Calculated properties

Formula; Symmetry; System; Functional; Defect formation enthalpy ΔHf [eV]
HgZn2SeTe2; P1; neutral Se vacancy (site 1 of 2), 24-atom cell, from the pure elements; LDA; 2.18